Simulation summary

* K4Mg4SbAs3 (I4mm): LDA energy relative to the composition-weighted average of KMgAs and KMgSb in their P4/nmm forms 9.404 meV atom⁻¹